Computed values

| Formula | Case | Method | Remark | Result |
|---|---|---|---|---|
| coincidence interface of NiAl(110) with Si-terminated 3C-SiC(111) | 10:14 coincidence cell, rotation angle 10.9°, SiC strained by 1.4% and -0.6% | PBEsol | the same calculation in r2SCAN missed its lab check; an idealized interface; its electronic or magnetic state is unsure | thermodynamic work of adhesion 3.41 J m⁻²; work of separation with each face keeping its interfacial atoms 3.41 J m⁻² |
| hcp Ru(0001) / fluorite PtAl2(110) junction | bottom layer first, 15 lower to 4 upper surface cells, strain at most 1.5%, close-packed rows parallel | PBEsol | the same calculation in r2SCAN missed its lab check; an idealized interface; a lower structure may exist | W_adh, PtAl2 on Ru 4.17 J m⁻² |
| bcc W(110)/4-atomic-layer hcp Ti(0001)/bcc W(110) sandwich | bottom-up layer order, 15:14:15 surface-cell ratio, up to 1.3% applied strain, close-packed rows parallel | r2SCAN | this method missed its lab check; an idealized interface | work of adhesion Wad at the Ti/upper W interface 5.08 J m⁻² |
| the coincidence interface of Ir(111) with Si-terminated 3C-SiC(111) | matched at 4:3 surface cells, rotated by 30°, SiC strained by 1.9% and 1.9% | RPBE | the same calculation in r2SCAN missed its lab check; an idealized interface | thermodynamic work of adhesion 3.81 J m⁻² |
| MnP-type NiSi(010) / 4 atomic planes of bcc Ta(110) / bcc W(110) junction | stacking sequence from the bottom, 3:11:12 surface-cell match, coherency strain at most 0.9%, relative azimuthal rotation of close-packed rows between neighbours 7° then 29° | r2SCAN | this method missed its lab check; an idealized interface; a lower structure may exist | work of adhesion (between the lower NiSi and the Ta) 4.19 J/m²; work of adhesion Wad at the Ta/upper W interface 5.05 J m⁻² |
| bcc-Nb(110)/fcc-Ir(111) heterostructure | stacking from bottom to top, 5:6 coincidence cell, strain ≤ 0.6%, close-packed rows rotated by 19° from one crystal to the next | r2SCAN | this method missed its lab check; an idealized interface | work of adhesion between the lower Nb and the upper Ir 5.29 J m⁻² |
| fcc Cu(111) / 7 atomic planes of Ta-terminated rock-salt TaN(111) / 4 atomic planes of hcp Ru(0001) / fcc Cu(111) junction | listed from the bottom up, matched at 13:9:12:13 surface cells, strained by up to 1.6%, each crystal's close-packed rows turned from the last one's by 14° then 30° then 16°, the two leads aligned | RPBE | the same calculation in r2SCAN missed its lab check; an idealized interface; a lower structure may exist | work of adhesion Wad between the bottom Cu layer and the TaN 3.24 J m⁻²; work of adhesion (between the TaN and the Ru) 5.12 J/m²; work of adhesion Wad at the Ru/upper Cu interface 2.55 J m⁻² |
| fcc Al(111) / L12 Al3Sc(111) junction | bottom layer first, 4 lower to 1 upper surface cells, strain at most 1.2%, close-packed rows parallel | RPBE | the same calculation in r2SCAN missed its lab check; an idealized interface | W_adh, Al3Sc on Al 1.70 J m⁻² |
| the bcc Mo(110) / D019 Al3Y(0001) junction | listed from the bottom up, matched at 20:4 surface cells, strained by up to 2.4%, each crystal's close-packed rows turned from the last one's by 24° | PBEsol | the same calculation in r2SCAN missed its lab check; an idealized interface | W_adh, Al3Y on Mo 3.42 J m⁻² |
| coherent interface of W(001) with TiN(001) | 1:1 coincidence cell, rotation angle 0°, TiN strained by 5.9% and 5.9% | PBEsol | the same calculation in r2SCAN missed its lab check; an idealized interface; the partner is strained, as a thick film wouldn't be; a lower structure may exist | thermodynamic work of adhesion 5.67 J m⁻² |
| the coincidence interface of W(110) with Al-terminated α-Al2O3(0001) | matched at 11:4 surface cells, rotated by 7.1°, Al2O3 strained by 3% and -3.4% | r2SCAN+rVV10 | the same calculation in r2SCAN missed its lab check; an idealized interface; the partner is strained, as a thick film wouldn't be | thermodynamic work of adhesion 1.91 J m⁻²; work of separation with each face keeping its interfacial atoms 2.81 J m⁻² |
| the coincidence interface of B20 CoSi(001) with N-terminated TiN(111) | matched at 6:15 surface cells, rotated by 0°, TiN strained by 1.5% and -2.4% | r2SCAN+rVV10 | the same calculation in r2SCAN missed its lab check; an idealized interface; the interface was relaxed in a higher electronic state; its electronic or magnetic state is unsure | thermodynamic work of adhesion 2.29 J m⁻²; work of separation with each face keeping its interfacial atoms 2.28 J m⁻² |
| the fcc Cu(111) / 4 atomic planes of CsCl-type NiAl(110) / fcc Cu(111) junction | listed from the bottom up, matched at 16:8:16 surface cells, strained by up to 3.3%, each crystal's close-packed rows turned from the last one's by 10° then 10°, the two leads aligned | RPBE | the same calculation in r2SCAN missed its lab check; an idealized interface | interfacial adhesion energy of the top Cu on NiAl 2.09 J m⁻² |
| Mo (bcc)/OsSi (CsCl prototype) junction with both layers (110)-oriented | stacking from bottom to top, 11:6 coincidence cell, strain ≤ 1.4%, close-packed rows rotated by 9° from one crystal to the next | PBEsol | the same calculation in r2SCAN missed its lab check; an idealized interface | W_adh, OsSi on Mo 4.38 J m⁻² |
| coherent interface of Rh(111) with Ru(0001) | commensurate 1:1 supercell, rotated 0°, with Ru strained -0.6%/-0.6% | PBEsol | the same calculation in r2SCAN missed its lab check; an idealized interface | thermodynamic work of adhesion 5.48 J m⁻² |
| fcc Cu(111) / L12 Zr3Al(111) junction | stacking from bottom to top, 19:3 coincidence cell, strain ≤ 1.4%, close-packed rows rotated by 7° from one crystal to the next | r2SCAN | this method missed its lab check; an idealized interface | W_adh, Zr3Al on Cu 3.10 J m⁻² |
| the bcc Mo(110) / 7 atomic planes of Ta-terminated rock-salt TaN(111) / bcc Mo(110) junction | listed from the bottom up, matched at 6:5:6 surface cells, strained by up to 0.9%, each crystal's close-packed rows turned from the last one's by 19° then 19° | RPBE | the same calculation in r2SCAN missed its lab check; an idealized interface | interfacial adhesion energy of the top Mo on TaN 4.58 J m⁻² |
| the bcc Nb(110) / fcc Cu(111) junction | listed from the bottom up, matched at 10:14 surface cells, strained by up to 1.6%, each crystal's close-packed rows turned from the last one's by 9° | PBEsol | the same calculation in r2SCAN missed its lab check; an idealized interface | work of adhesion between the lower Nb and the upper Cu 3.45 J m⁻² |
| C54 TiSi2(001) / 4 atomic planes of W2N (fcc metal with ordered N in half of its octahedral holes)(001) / C54 TiSi2(001) junction | bottom layer first, surface-cell ratio 7:8:7, strain ≤ 2.5%, close-packed rows twisted 14° at the lower interface and 14° at the upper, axes ordered a < b < c | PBEsol | the same calculation in r2SCAN missed its lab check; an idealized interface; a layer is distorted or partly rebuilt | work of adhesion between the W2N and the upper TiSi2 3.79 J m⁻² |
| coincidence interface of Cu(111) with Al-terminated wurtzite AlN(0001) | 13:9 coincidence cell, rotation angle 13.9°, AlN strained by -2.2% and -2.2% | RPBE | the same calculation in r2SCAN missed its lab check; an idealized interface; depends a little on the partner's thickness | thermodynamic work of adhesion 2.52 J m⁻² |
| stack of fcc copper (111) topped by C40-phase VSi2 (0001) | bottom layer first, 3 lower to 1 upper surface cells, strain at most 1.7%, close-packed rows parallel | RPBE | the same calculation in r2SCAN missed its lab check; an idealized interface | W_adh, VSi2 on Cu 2.16 J m⁻² |
| (0001) hcp Os/(110) bcc Mo heterojunction | stacking from bottom to top, 15:14 coincidence cell, strain ≤ 0.7%, close-packed rows rotated by 11° from one crystal to the next | r2SCAN | this method missed its lab check; an idealized interface | work of adhesion between the lower Os and the upper Mo 5.21 J m⁻² |
| fcc Al(111)/bcc Ta(110)/fcc Al(111) sandwich with 4 atomic layers of Ta | films in order from the bottom, supercell of 6/5/6 surface cells, strained ≤ 3.1% to match, close-packed rows of each film at 19° then 19° to those of the film below, lower and upper leads as twin variants | PBEsol | the same calculation in r2SCAN missed its lab check; an idealized interface | work of adhesion Wad at the Ta/upper Al interface 3.51 J m⁻² |
| fcc Ir(111)/rocksalt TiN(001)/fcc Ir(111) heterostructure with a TiN thickness of 4 atomic planes | stacking sequence from the bottom, 16:11:16 surface-cell match, coherency strain at most 2.4%, relative azimuthal rotation of close-packed rows between neighbours 4° then 4°, untwinned leads of identical orientation | r2SCAN | this method missed its lab check; an idealized interface; a lower structure may exist | interfacial adhesion energy of the top Ir on TiN 2.07 J m⁻² |